First-principles data

compound  symmetry  system  method  result
Ca3Ni2Zn2Sb4  P-3m1  -  r2SCAN+SOC  near-Fermi-level density of states (DOS, window half-width ≈ 0.4 eV) 0.521 states/eV per atom
Sc2Ag2Al  Cmmm  (110) surface, 8.4 Å film  GGA-PBEsol  γ_surf 1.63 J m⁻²
monoclinic NaCoNi2O6  C2/m  V(O) (q = 0) (site 2 of 2), 30-atom simulation cell  r2SCAN50  calculated width of the largest electronic gap close to EF 3.273 eV; calculated energy separation between the highest filled and lowest empty states 3.273 eV
Zr4NbN4  I4/m  (100) surface, 14.1 Å film  vdW-DF3-opt1  work function φ 2.85 eV